crystal & space group & theory & bulk modulus [GPa] \\
\hline
PbCd2SnTe4 & Pmmm & SevenNet-l3i5 (machine-learned potential) & 43 \\